Calculated properties

[PET-MAD (a learned potential)] oxygen on V(110), after 1 L of O2 at 250 K: incremental adsorption energy per atom for the last O atoms = -6.11 eV, integral adsorption energy per O atom = -6.22 eV
[PET-MAD (a learned potential)] Σ9(114) grain boundary in Mo with C in hole 1 and C in hole 2 and S for its tight atom: average segregation energy per defect = -1.79 eV, excess volume Vex = 1.19 Å
[r2SCAN (our DFT code, free layers: 2, k points: 12, layers: 4)] oxygen adsorbed on Pd(111) strained by -3%: ΔE_ads(O, θ = 1/4 ML) = -1.33 eV, differential O chemisorption energy (1/4 → 1/2 ML) = -0.45 eV, E_ads(O) from 1/2 to 1 ML = 1.04 eV, ΔΦ at 1/4 ML = 0.52 eV, surface-normal vibrational wavenumber of O at 1/4 ML = 494 cm-1
[a tunnelling model on r2SCAN (VASP, relaxed)] substitutional C on Si site 3 (1 Ti and 4 Si neighbors) in layer 2 of the a-Ti₀.₆₂Si₀.₃₈/Si interface (sample 1): log₁₀[ρc/(Ω cm²)] = -9.07